Calculated properties

DFT (r2SCAN) predicts that an O vacancy with 2 Al in place of 2 Hf beside it near the interface of monoclinic HfO2(001) on amorphous SiO2 (0.7 Å into the monoclinic HfO2 from interface 1) (remark: one site in one model; involves a charge at which the stack's own anions bond to each other; the same calculation in HSE06 missed its lab check) has an E_t − E_V (+2/0, m-HfO₂) of 0.48 eV.